Computed values

When wurtzite aluminium antimonide (under biaxial strain of +1% in the (11-20) plane, other dimensions fixed) is calculated with WC, the ΔE vs. the undeformed cell is 2.382 meV per atom and the mean in-plane stress σ∥ (positive = tensile) is 1.248 GPa.
When ZnTe in P6422 is calculated with r²SCAN+D3(BJ) (remark: doubtful: it includes the strain energy of another functional's geometry), the energy relative to wurtzite is 143.1 meV per atom.